Computed values

At the PBEsol level, NiBi2 [C2/m] (at 1.5 GPa) shows a mean density of states in a window of roughly ±0.2 eV centred on EF of 0.441 states/eV per atom.
At the HSE06 level, WMoAl2 [Pm] (constrained to the WMoNi2 lattice) shows a mean density of states in a window of roughly ±0.2 eV centred on EF of 0.348 states/eV per atom.